DFT results

Calculations on a Hg atom occupying a Hf lattice site (HgHf) in monoclinic HfO2 (P21/c) (M_tot = 1 μ_B at q = -3, M_tot = 0 μ_B at q = -4, metastable state at q = -4) with HISS (remark: one charge is never the lowest (negative U); one vibration describes it poorly; the host also self-traps holes; such values missed their lab check) yield an emission FWHM at 0 K for hole capture in charge state -4 of 0.45 eV.